At the r²SCAN+U and HSE06 level, Ni4Cs7F15 (space group P21/c, #14) shows a highest longitudinal-optic (LO) polar mode frequency of 469 cm⁻¹.

According to r²SCAN+U and HSE06, KMnF3 (space group Pnma) has a highest longitudinal-optic (LO) polar mode frequency of 491 cm⁻¹.

At the r²SCAN and r²SCAN+rVV10 level, ordered BaSe0.5S0.5 (space group R-3m, #166) shows a highest longitudinal-optic (LO) polar mode frequency of 238 cm⁻¹.

At the r²SCAN and HSE06 level, CuSeO4 (space group P21/m) shows a highest longitudinal-optic (LO) polar mode frequency of 955 cm⁻¹.

According to r²SCAN and r²SCAN+rVV10, ErO2H2Cl (space group P21/m, #11) has a highest longitudinal-optic (LO) polar mode frequency of 3717 cm⁻¹.

According to r²SCAN+U and HSE06, maricite-type VMnAgO4 has a highest longitudinal-optic (LO) polar mode frequency of 901 cm⁻¹.

According to r²SCAN and r²SCAN+rVV10, HfSeS (space group P3m1, #156) has a highest longitudinal-optic (LO) polar mode frequency of 316 cm⁻¹.

At the r²SCAN and r²SCAN+rVV10 level, CdBr2 (cadmium dibromide) (space group R-3m, #166) shows a highest longitudinal-optic (LO) polar mode frequency of 185 cm⁻¹.